Calculated properties

(202̄1) 1T-molybdenum disulphide surface | r²SCAN+rVV10 (remark: perhaps lowered by a distortion) | surface energy per unit area 0.38 J/m²
(331) NiSc₂ surface (space group Fd3̄m), NSP calculation | r²SCAN+rVV10 | surface energy per unit area 1.73 J/m²
(110) rock salt tin(II) telluride surface (space group Fm3̄m) | r²SCAN+rVV10 | surface energy per unit area 0.41 J/m²
(111) LiSb₃Zr₂ surface (space group P4̄m2) | r²SCAN+rVV10 | surface energy per unit area 0.88 J/m²
(310) CNb₃Re₂ surface (space group P4₁32) | DFT (r2SCAN) | surface energy per unit area 2.71 J/m²
(210) O₆V₂W surface (space group P4₂/mnm) | DFT (r2SCAN) | surface energy per unit area 1.19 J/m²
(103) chalcopyrite magnesium silicon phosphide surface | DFT (r2SCAN) | surface energy per unit area 1.03 J/m²
BaSn3O4 (space group R3m), (21-31) surface | DFT (r2SCAN) | surface energy per unit area 0.25 J/m²
zinc-blende GeC (space group F-43m), (210) surface | DFT (r2SCAN) | surface energy per unit area 2.56 J/m²
(010) indium metaphosphate surface (space group Cc) | DFT (r2SCAN) | surface energy per unit area 1.44 J/m²
(310) Ag₂LaMg₄ surface (space group I4/mmm) | DFT (r2SCAN) | surface energy per unit area 0.73 J/m²
(001) Ga₅PtY surface (space group P4/mmm) | DFT (r2SCAN) | surface energy per unit area 0.86 J/m²
Si2BP (space group I-42d), (213) surface | r²SCAN+rVV10 (remark: may be polar) | surface energy per unit area 2.02 J/m²
(111) copper(I) tetracyanoborate surface (space group P4̄3m) | r²SCAN+rVV10 (remark: may be polar) | surface energy per unit area 0.48 J/m²
YNi5 (space group P6/mmm), (10-10) surface | DFT (r2SCAN) | surface energy per unit area 2.08 J/m²
(101̄1) HfN₂Zn surface (space group P3m1) | DFT (r2SCAN) (remark: may be polar) | surface energy per unit area 1.71 J/m²
(112̄0) HfScSn surface (space group P6₃/mmc) | DFT-PBEsol | surface energy per unit area 1.33 J/m²
(112̄2) hexagonal zirconium monoxide surface | DFT (r2SCAN) | surface energy per unit area 1.77 J/m²
(105) CaSrZn surface (space group P4/nmm) | DFT (r2SCAN) | surface energy per unit area 0.56 J/m²
(001) LaRu₂Si₂ surface (space group I4/mmm) | DFT (r2SCAN) | surface energy per unit area 1.36 J/m²
Zr2NbSi2 (space group P4/mbm), (221) surface | DFT (r2SCAN) | surface energy per unit area 2.29 J/m²
(010) CaO₆RuSrY surface (space group Pc) | DFT (r2SCAN) | surface energy per unit area 1.30 J/m²
Cu3AsS4 (space group I-42m), (102) surface | DFT (r2SCAN) | surface energy per unit area 0.35 J/m²
SrFe2(SeO3)4 (space group P2/m), (11-2) surface | r²SCAN+U | surface energy per unit area 0.50 J/m²